We ran DFT-r2SCAN on Li2In5 intermetallic [C2/m] and found that its ρ_ph(300 K) along the best-conducting direction (r2SCAN) is 12.74 μΩ cm, its ρ_max/ρ_min over crystal directions in r2SCAN is 1.92, its Ziman resistivity ρ_e-ph at T = 77 K is 3.46 μΩ cm, its phonon-limited temperature coefficient of resistivity α (r2SCAN, 300 K) is 0.344 % per K, its Drude momentum relaxation time at room temperature calculated with r²SCAN is 7.0 fs and its Drude plasma frequency calculated with r2SCAN is 6.61 eV.
When CuGe2As3 [Cc] is calculated with DFT-r2SCAN, the blueshift of the highest-frequency Raman-active mode under 1% linear compression is 11.0 cm-1.
We ran AMSET without the carriers' screening of phonons (r2SCAN's bands fitted to HSE06's, with spin-orbit coupling) on lithium gallium selenide (LiGaSe2) [Pna21] and found that its hole mobility at 600 K (AMSET) is 8 cm²/(V s), its maximum p-type power factor at 600 K from AMSET is 4.5 μW/(cm K²), its AMSET thermopower at 600 K for 10¹⁹ cm⁻³ hole doping is 385 uV/K, its dimensionless figure of merit at 600 K, optimized over hole concentration, for an assumed phonon thermal conductivity is 0.22, its AMSET-calculated p-type mobility at 600 K along the axis with the second-highest mobility is 6 cm²/(V s) and its hole POP scattering rate at 600 K (undoped crystal) is 213.6 per ps.
We ran Boltzmann equation in r2SCAN+rVV10, with Be's mass set to 200.6 on MgBeSe2 [I-42d] (temperature: 300, mass of: Be, mass: 200.6) and found that its wave-like tunneling fraction of the lattice thermal conductivity at room temperature from the Boltzmann transport equation in r2SCAN with the mass of one element altered is 1.38 %, its four-phonon contribution to the total scattering rate of heat-carrying phonons at room temperature with one element's mass modified (BTE, r2SCAN) is 5.9 %, its Λ_50 at room temperature (phonon BTE, r2SCAN, mass of one element changed) is 132.1 nm, its a-axis lattice thermal conductivity κ_lat at room temperature with mass substitution on one element (r2SCAN, phonon BTE) is 7.55 W/m-K, its κ_L along b at room temperature (r2SCAN, phonon BTE, modified mass for one element) is 7.55 W/m-K and its phonon thermal conductivity in the c direction at room temperature from the BTE with r2SCAN force constants and one element assigned a different mass is 7.76 W/m-K.
We ran r2SCAN+U on wolframite-type MnMoO4 [P2/c] and found that its noncollinear stabilization energy relative to the most stable collinear configuration is 0.0 meV per magnetic atom, its frozen-geometry noncollinear (NCL) energy gain is 0.0 meV per magnetic atom, its noncoplanar stabilization energy relative to the most stable coplanar or collinear spin configuration is 0.0 meV per magnetic atom, its stabilisation energy of the lowest-energy order found (collinear or non-collinear) with respect to the candidate's own magnetic order is 0.0 meV per magnetic atom, its net magnetic moment per magnetic atom with unconstrained spin directions is 0.00 μ_B and its net magnetization μ₀M with unconstrained spin directions is 0.00 T.
When HgBeS2 [Pna21] (wavelength: 355, thickness: 2000, diameter: 50, bias: 3, gap: HSE06, bands: semilocal) is calculated with a photodiode's simulation (drift-diffusion, with HSE06's gap and AMSET on r2SCAN's bands), the photodetector bandwidth is 4.42 GHz, the quantum efficiency under 355 nm illumination is 100 %, the bandwidth-efficiency product is 4.42 GHz and the saturation photocurrent density is 299.7 A/cm².
We ran AMSET without the carriers' screening of phonons (r2SCAN's bands fitted to HSE06's, with spin-orbit coupling) on potassium silver phosphide (K2AgP) [Cmcm] and found that its Fröhlich scattering fraction for electrons in the impurity-free crystal at 600 K is 98 %, its AMSET peak σS² along the most favourable axis divided by σS² along the least favourable axis at equal n-type doping and 600 K is 6.7, its AMSET power factor at 600 K and optimal electron doping along the most favourable axis is 9.7 μW/(cm K²), its n-type electrical conductivity from AMSET at a carrier density of 10¹⁹ cm⁻³ and T = 600 K is 26 S/cm and its AMSET-calculated mobility at 600 K for an electron concentration of 10¹⁹ cm⁻³ is 16 cm²/(V s).
When lithium manganese vanadium oxide (LiMnVO4) [Cmcm] (gap: HSE06, wavelength: 234, period: 94, width: 28, height: 142) is calculated with Meep, on r2SCAN+U with the gap of HSE06, the WGP extinction ratio at 234 nm is 24.4 dB and the transmittance of the wire-grid polariser at a wavelength of 234 nm is 50 %.